Computed values

We ran r2SCAN+D4 on tetragonal Rb<sub>2</sub>K<sub>2</sub>Na<sub>4</sub>SeS<sub>3</sub> (space group I4mm) (remark: doubtful: it includes the strain energy of another functional's geometry) and found that its ΔE<sub>mix</sub> vs. P4mm RbKNa<sub>2</sub>Se<sub>2</sub> and P4mm RbKNa<sub>2</sub>S<sub>2</sub> is 4.270 meV atom⁻¹.